Computed values

We ran harmonic transition-state theory on optB88-vdW//rev-vdW-DF2 on the reaction SiH2Cl2* → SiH2Cl* + Cl* on Co/Si-terminated CoSi(100) precovered with 8.5 Cl per nm² (1.17 nm² cell) (remark: the same calculation in rev-vdW-DF2 missed its lab check on clean surfaces' barriers; the surface itself rearranges; it may split as it lands; the layer rearranges into a higher form than its reference, and a lower one may exist) and found that its log10 of the forward rate constant in s⁻¹ (200 °C) is -24.8, its log10 of the forward rate constant in s⁻¹ (300 °C) is -18.7 and its log10 of the forward rate constant in s⁻¹ (400 °C) is -14.4.
We ran harmonic transition-state theory on optB88-vdW//rev-vdW-DF2 on the reaction SiHI2* → SiI2* + H* on Ni/Si-terminated NiSi(111) (remark: the same calculation in rev-vdW-DF2 missed its lab check on barriers; the surface itself rearranges; no saddle, as the path falls straight to the products) and found that its log10 of the forward rate constant in s⁻¹ (200 °C) is 9.3, its log10 of the forward rate constant in s⁻¹ (300 °C) is 9.9 and its log10 of the forward rate constant in s⁻¹ (400 °C) is 10.4.
When *SiH2 → *SiH + *H over Ru(10-11) is calculated with harmonic transition-state theory on rev-vdW-DF2 (remark: this method missed its lab check on barriers), the log10 of the forward rate constant in s⁻¹ (200 °C) is 13.0, the log10 of the forward rate constant in s⁻¹ (300 °C) is 13.1, the log10 of the forward rate constant in s⁻¹ (400 °C) is 13.1 and the log10 of the backward rate constant in s⁻¹ (300 °C, per site at unit coverages) is 5.6.
We ran harmonic transition-state theory on RPBE//rev-vdW-DF2 on CH* -> C* + H* on Si-terminated Mo5Si3(110) and found that its log10 of the forward rate constant in s⁻¹ (200 °C) is -2.8, its log10 of the forward rate constant in s⁻¹ (300 °C) is 0.0, its log10 of the forward rate constant in s⁻¹ (400 °C) is 1.9 and its log10 of the backward rate constant in s⁻¹ (300 °C, per site at unit coverages) is 5.5.
When the dissociation of SiCl3N(C(CH3)(NCH3))(CH3)* into Me-amd* and SiCl3* on the Si-terminated IrSi(011) surface (axes b < a < c) (Me-amd: N,N'-dimethylacetamidinate) is calculated with harmonic transition-state theory on rev-vdW-DF2 (remark: this method missed its lab check on barriers; a lower, chelated state may have been missed; only an estimate, as no saddle converged), the log10 of the forward rate constant in s⁻¹ (200 °C) is 6.7, the log10 of the forward rate constant in s⁻¹ (300 °C) is 7.8 and the log10 of the forward rate constant in s⁻¹ (400 °C) is 8.6.
When the reaction Ta(N(CH3)2)4(NH2)* → Ta(N(CH3)2)4(NH)* + H* on N-terminated ε-TaN(10-11) is calculated with harmonic transition-state theory on optB88-vdW//rev-vdW-DF2 (remark: the same calculation in rev-vdW-DF2 missed its lab check on barriers), the log10 of the forward rate constant in s⁻¹ (200 °C) is 6.9, the log10 of the forward rate constant in s⁻¹ (300 °C) is 8.0, the log10 of the forward rate constant in s⁻¹ (400 °C) is 8.7 and the log10 of the backward rate constant in s⁻¹ (300 °C, per site at unit coverages) is -6.3.
When *Al(CH3)3Cl → *Al(CH3)3 + *Cl over Rh(111) is calculated with harmonic transition-state theory on r2SCAN+rVV10//rev-vdW-DF2 (remark: the same calculation in rev-vdW-DF2 missed its lab check on barriers; a pose with a barely broken bond is lower; an earlier saddle may be higher; the saddle is mainly another motion than the bond's breaking; the slab's lower magnetic state isn't used; further bonds break past the saddle), the log10 of the forward rate constant in s⁻¹ (200 °C) is 9.7, the log10 of the forward rate constant in s⁻¹ (300 °C) is 10.3 and the log10 of the forward rate constant in s⁻¹ (400 °C) is 10.7.
When the reaction Ti(CH3NCH2)(N(CH3)2)* → Ti(N(CH3)2)* + CH3NCH2* on Si-terminated C54-TiSi2(111) is calculated with harmonic transition-state theory on r2SCAN+rVV10//rev-vdW-DF2 (remark: the same calculation in rev-vdW-DF2 missed its lab check on barriers), the log10 of the forward rate constant in s⁻¹ (200 °C) is 3.5, the log10 of the forward rate constant in s⁻¹ (300 °C) is 5.1, the log10 of the forward rate constant in s⁻¹ (400 °C) is 6.2 and the log10 of the backward rate constant in s⁻¹ (300 °C, per site at unit coverages) is 2.0.